DFT results

Cu self-adatom on Cu(100)
functional: GGA-PBEsol
remark: the same calculation in r2SCAN+rVV10 missed its lab check on barriers
hopping barrier along the easiest diffusion direction: 0.630 eV
activation barrier for atomic exchange between the adatom and the surface layer: 0.918 eV

a single Pd adatom on two layers of pseudomorphic Pd on Ru(0001)
functional: RPBE
remark: not checked against measurements; the added element's arrangement is assumed
hopping barrier along the easiest diffusion direction: 0.091 eV